Computed values

At the DFT (r2SCAN) level, the recoil ejection of SiBr from the surface of (2×1)-reconstructed Si(100) surface with one H per dimer atom, of which 3.4 per nm² are then replaced with Br (kick along the outward normal to the group SiBr as a whole, which has 3 Si-Si bonds to the surface and whose Si lies 2.07 Å below the highest atom, 1.18 nm² cell at 0 K) (remark: on a coarse k-mesh that may miss the band edges) shows a calculated slab band gap before the recoil of 1.64 eV.